Computed values

* orthorhombic Cs5KS6 (cesium potassium sulfide) (Amm2): PET-OMAD-S (machine-learned potential) shear modulus (Hill average) 6.78 GPa, Young's modulus (Hill average) 17.79 GPa, highest zone-centre vibration of the computed cell 477.4 cm⁻¹, energy of mixing from KS and CsS in the P-62m structure 0.038 meV/atom, Poisson's ratio (Hill average) 0.312, longitudinal speed of sound in a polycrystal 2.699 km/s
* tetragonal GaAl4N5 (gallium aluminum nitride) (I4/m), (110) facet, 4.6-Å-thick slab: HSE06 surface energy 2.66 J/m2